Simulation summary

With r2SCAN, we obtain for Hf₃Pd₂N in Cmmm a ρλ along the worst axis of 17.5 ×10⁻¹⁶ Ω m².